DFT results

Within PBEsol, the (11-20) surface of CoNiSi4 in #166 (7.5-Å-thick slab) is found to have a WF of 5.0 eV.
Within optB86b-vdW, the (10-10) surface of anti-CdI2-type Ti2O (12.9-Å-thick slab) is found to have a WF of 3.8 eV.
The (0 0 1) surface of NiSeS in #14 (5.7-Å-thick slab) was studied in optB88-vdW, where its WF equals 5.2 eV.
The (1 0 0) surface of RuCoGeSi in #4 (13.9-Å-thick slab) was studied in LDA, where its WF equals 4.6 eV.
Within rSCAN, the (1 0 0) surface of PdNiGeSi in #31 (3.5-Å-thick slab) is found to have a WF of 4.8 eV.
The (0 0 1) surface of TiGeSi in #15 (8.6-Å-thick slab) was studied in revPBE, where its WF equals 3.5 eV.
Within PBE, the (1 0 1) surface of L10 NiFe (12.3-Å-thick slab) is found to have a WF of 4.9 eV.
A two-dimensional crystal of YCl was studied in PBEsol, where its WF equals 4.7 eV.